Computed values

GFN1-xTB (tight binding) predicts that a phosphorus-for-silicon substitution (PSi) (site 2 of 3) in Ge13Si3 [Cm, No. 8] (1-in-12 replacement) has a calculated HOMO-LUMO gap of 0.000 eV.